Formula & Case & Theory & Remark & Result \\
\hline
Cl-doped 2H-MoSe$_2$ (P63/mmc, 6.25% of Se sites substituted, 2.0×10²¹ cm⁻³) & bulk layered crystal, periodic array of neutral dopants, at the undoped r2SCAN+rVV10 lattice, site symmetry 3m, no spin-orbit coupling & HSE06 on r2SCAN+rVV10 geometries & not checked against measurements; another form is close in energy, and other methods may prefer it; its carriers are neither clearly free nor bound & shift of the valence band edge on doping (aligned at the host's cores) -0.075 eV; spectral weight kept by the valence band edge 96 %; share of the valence band edge on Cl 0.5 % \\
c-Si (Fd-3m) at a substitutional Ti doping level of 7.7×10²⁰ cm⁻³ (atomic fraction 1.56%) & periodic array of neutral dopants, at the undoped r2SCAN lattice, no spin-orbit coupling & r²SCAN & not checked against measurements & shift of the valence band edge on doping (aligned at the host's cores) -0.102 eV; spectral weight kept by the valence band edge 90 %; share of the valence band edge on Ti 13 %; shift of the conduction band edge on doping (aligned at the host's cores) -0.120 eV; spectral weight kept by the conduction band edge 60 %; share of the conduction band edge on Ti 49 % \\
Br-doped In$_2$O$_3$ (Ia-3, 4.8×10²⁰ cm⁻³, 1.04% of O sites substituted) & periodic array of neutral dopants, at the undoped r2SCAN lattice, no spin-orbit coupling & LAK on r2SCAN geometries & not checked against measurements & shift of the valence band edge on doping (aligned at the host's cores) -0.014 eV; spectral weight kept by the valence band edge 97 %; share of the valence band edge on Br 1.3 %; shift of the conduction band edge on doping (aligned at the host's cores) 0.000 eV; spectral weight kept by the conduction band edge 99 %; share of the conduction band edge on Br 0.4 % \\
Se-site-doped ZnSe (F-43m) with 6.9×10²⁰ Br atoms per cm³ (3.12% of that sublattice) & periodic array of neutral dopants, at the undoped r2SCAN lattice, no spin-orbit coupling & HSE06 on r2SCAN geometries & not checked against measurements & shift of the valence band edge on doping (aligned at the host's cores) -0.071 eV; spectral weight kept by the valence band edge 97 %; share of the valence band edge on Br 0.8 %; shift of the conduction band edge on doping (aligned at the host's cores) -0.132 eV; spectral weight kept by the conduction band edge 99 %; share of the conduction band edge on Br 1.2 % \\
Al_Zn-doped Zn$_2$SnO$_4$ (P$_{4122}$) at 3.12% Zn-site occupancy, 7.7×10²⁰ cm⁻³ & periodic array of neutral dopants, site beside 6 O, at the undoped r2SCAN lattice, no spin-orbit coupling & TASK on r2SCAN geometries & not checked against measurements & shift of the valence band edge on doping (aligned at the host's cores) -0.019 eV; spectral weight kept by the valence band edge 89 %; share of the valence band edge on Al 0.0 %; shift of the conduction band edge on doping (aligned at the host's cores) -0.070 eV; spectral weight kept by the conduction band edge 100 %; share of the conduction band edge on Al 0.4 % \\
Si$_3$Ge in the P-4m2 structure with 1.56% substitution of Ge by Ga (1.9×10²⁰ cm⁻³) & ordered alloy, periodic array of neutral dopants, at the undoped r2SCAN lattice, no spin-orbit coupling & LAK on r2SCAN geometries & not checked against measurements & shift of the valence band edge on doping (aligned at the host's cores) 0.050 eV; spectral weight kept by the valence band edge 92 %; share of the valence band edge on Ga 2.3 %; shift of the conduction band edge on doping (aligned at the host's cores) 0.018 eV; spectral weight kept by the conduction band edge 99 %; share of the conduction band edge on Ga 0.4 % \\
P-doped ZnTe (F-43m, 6.25% of Te sites substituted, 1.1×10²¹ cm⁻³) & periodic array of neutral dopants, at the undoped r2SCAN+rVV10 lattice, no spin-orbit coupling & HSE06 on r2SCAN geometries & not checked against measurements & shift of the valence band edge on doping (aligned at the host's cores) 0.097 eV; spectral weight kept by the valence band edge 97 %; share of the valence band edge on P 5.1 %; shift of the conduction band edge on doping (aligned at the host's cores) 0.007 eV; spectral weight kept by the conduction band edge 99 %; share of the conduction band edge on P 3.7 % \\
Zn-site-doped ZnSe (F-43m) with 6.9×10²⁰ Ga atoms per cm³ (3.12% of that sublattice) & periodic array of neutral dopants, at the undoped r2SCAN lattice, no spin-orbit coupling & r²SCAN & not checked against measurements; its carriers are neither clearly free nor bound & shift of the valence band edge on doping (aligned at the host's cores) -0.021 eV; spectral weight kept by the valence band edge 99 %; share of the valence band edge on Ga 0.2 %; spin splitting of the valence band edge (minority minus majority) 0.009 eV \\
P63mc AlN containing 3.0×10²¹ cm⁻³ of Se_N substitutional defects (6.25% of N sites) & periodic array of neutral dopants, at the undoped r2SCAN lattice, no spin-orbit coupling & r²SCAN & not checked against measurements; the structure may be peculiar to so small a cell & shift of the valence band edge on doping (aligned at the host's cores) 0.056 eV; spectral weight kept by the valence band edge 89 %; share of the valence band edge on Se 11 %; spin splitting of the valence band edge (minority minus majority) 0.024 eV \\
anatase TiO$_2$ (I41/amd) doped with H on 0.781% of the O sites (4.6×10²⁰ cm⁻³) & periodic array of neutral dopants, at the undoped r2SCAN lattice, no spin-orbit coupling & r²SCAN & not checked against measurements & shift of the valence band edge on doping (aligned at the host's cores) -0.025 eV; spectral weight kept by the valence band edge 98 %; share of the valence band edge on H 0.0 %; shift of the conduction band edge on doping (aligned at the host's cores) 0.020 eV; spectral weight kept by the conduction band edge 99 %; share of the conduction band edge on H 0.0 % \\
GaAlAs$_2$ in the P-4m2 structure with 3.12% substitution of Al by Mg (3.4×10²⁰ cm⁻³) & ordered alloy, periodic array of neutral dopants, at the undoped r2SCAN lattice, no spin-orbit coupling & r²SCAN & not checked against measurements & shift of the valence band edge on doping (aligned at the host's cores) 0.049 eV; spectral weight kept by the valence band edge 94 %; share of the valence band edge on Mg 0.4 %; shift of the conduction band edge on doping (aligned at the host's cores) 0.020 eV; spectral weight kept by the conduction band edge 99 %; share of the conduction band edge on Mg 0.0 % \\
InAlP2 (P-4m2) with Mg on 12.5% of the Al sites (1.4×10²¹ cm⁻³) & ordered alloy, periodic array of neutral dopants, at the undoped r2SCAN lattice, no spin-orbit coupling & r²SCAN & not checked against measurements & shift of the valence band edge on doping (aligned at the host's cores) 0.066 eV; spectral weight kept by the valence band edge 97 %; share of the valence band edge on Mg 0.5 %; shift of the conduction band edge on doping (aligned at the host's cores) 0.084 eV; spectral weight kept by the conduction band edge 98 %; share of the conduction band edge on Mg 0.6 % \\
Nb_Ge-doped rutile-type GeO$_2$ (P42/mnm) at 2.08% Ge-site occupancy (7.5×10^20 cm^-3) & periodic array of neutral dopants, at the undoped r2SCAN lattice, no spin-orbit coupling & TASK on r2SCAN geometries & not checked against measurements & shift of the valence band edge on doping (aligned at the host's cores) -0.010 eV; spectral weight kept by the valence band edge 99 %; share of the valence band edge on Nb 0.0 %; spin splitting of the valence band edge (minority minus majority) -0.003 eV; shift of the conduction band edge on doping (aligned at the host's cores) 0.103 eV; spectral weight kept by the conduction band edge 96 % \\